Simulation summary

formula, case, theory, result
wurtzite aluminum nitride, "S_N–Si_Al, charge +1, spin 1/2, about Cs symmetry, nucleus: N with 1 Si at 1.77 Å and 3 Al at 1.91 to 1.94 Å, 1.77 Å from the atom with the most spin, mean of 2 alike", HSE06, isotropic ¹⁴N hyperfine coupling a 36.1 MHz; axial ¹⁴N hyperfine coupling b (A∥ = a + 2b) 3.24 MHz; quadrupole coupling eQVzz/h of ¹⁴N 0.94 MHz; field-gradient asymmetry η 0.51; net spin on the atom (in its Voronoi cell) 0.075 electrons; net s spin on the atom (in its PAW sphere) 0.012 electrons
hexagonal gallium nitride, "point defect K_Ga, charge -1, spin 1/2, about Cs symmetry, nucleus: N with 4 Ga at 1.93 to 1.96 Å, 2.81 Å from the atom with the most spin, mean of 2 alike", PBEsol on HSE06 geometries, isotropic ¹⁴N hyperfine coupling a 3.19 MHz; axial ¹⁴N hyperfine coupling b (A∥ = a + 2b) 2.48 MHz; quadrupole coupling eQVzz/h of ¹⁴N -0.27 MHz; net spin on the atom (in its Voronoi cell) 0.045 electrons